Computed values

Compound  Symmetry  Case  Functional  Remark  Result
Ru2Pt2PdMn2Ni  C2/m  on the lattice of Fe2Pt2PdMn2Ni  PBEsol  -  density of states N(E) averaged over approximately E_F ± 0.2 eV 1.148 states/eV per atom; spin polarization ratio near the Fermi energy 31.25 %; Hill-averaged shear modulus G_H 134.1 GPa; Hill Young's modulus E_H 343.6 GPa; max. atomic spin moment m_s 3.018 Bohr magnetons; polycrystalline Poisson's ratio ν (Hill average) 0.282
AlInScAg  Pmmm, #47  -  vdW-DF  -  density of states N(E) averaged over approximately E_F ± 0.2 eV 0.558 states/eV per atom; average electron speed at the Fermi level 5.944 10⁵ m/s
HfFeAl5  P4/mmm  at 10 GPa  HSE06  -  density of states N(E) averaged over approximately E_F ± 0.2 eV 0.270 states/eV per atom
Ga2La  P6/mmm, #191  -  LDA  -  density of states N(E) averaged over approximately E_F ± 0.2 eV 0.605 states/eV per atom; average electron speed at the Fermi level 4.237 10⁵ m/s
Zn4Cu3Mn  P4/mmm, #123  +0.75% equibiaxial strain in (100)  r²SCAN  -  density of states N(E) averaged over approximately E_F ± 0.2 eV 0.303 states/eV per atom; spin polarization ratio near the Fermi energy -12.56 %; max. atomic spin moment m_s 3.777 Bohr magnetons
In3CdCo4  P4/mmm, #123  with the lattice vectors of Co4ZnIn3  r²SCAN  -  density of states N(E) averaged over approximately E_F ± 0.2 eV 0.500 states/eV per atom; Hill-averaged shear modulus G_H 85.68 GPa; Hill Young's modulus E_H 223.8 GPa; stiffness matrix element C11 258.6 GPa; stiffness matrix element C12 162.5 GPa; stiffness matrix element C13 154.0 GPa
AgCuPt6Fe2  Cm, #8  -  rSCAN  -  density of states N(E) averaged over approximately E_F ± 0.2 eV 0.558 states/eV per atom; spin polarization ratio near the Fermi energy -35.48 %; max. atomic spin moment m_s 3.356 Bohr magnetons
Al4Nb2Lu  I4/mmm, #139  +1% equibiaxial strain in (001)  r²SCAN  -  density of states N(E) averaged over approximately E_F ± 0.2 eV 0.449 states/eV per atom; ΔE vs. the undeformed cell 3.092 meV atom⁻¹; average in-plane normal stress (+ tensile, − compressive) 2.555 GPa
InNi5  P-62m  -  r²SCAN  -  density of states N(E) averaged over approximately E_F ± 0.2 eV 1.175 states/eV per atom; spin polarization ratio near the Fermi energy -61.60 %; max. atomic spin moment m_s 0.542 Bohr magnetons
PtRhFe  I4mm, #107  -  MS-B86bl  not the ground state  density of states N(E) averaged over approximately E_F ± 0.2 eV 1.219 states/eV per atom; average electron speed at the Fermi level 3.428 10⁵ m/s; spin polarization ratio near the Fermi energy 14.67 %; max. atomic spin moment m_s 3.064 Bohr magnetons
A15 AuNb3  -  +3% equibiaxial strain in (111)  MN15-L  -  density of states N(E) averaged over approximately E_F ± 0.2 eV 1.322 states/eV per atom
ZnPtLa2Mg4  Amm2, #38  -  AM05  -  density of states N(E) averaged over approximately E_F ± 0.2 eV 0.623 states/eV per atom